DFT results

DFT-PBE gives the (100) facet of BCTi2 (P21/m, No. 11) (t_film = 13.1 Å) a WF of 3.12 eV.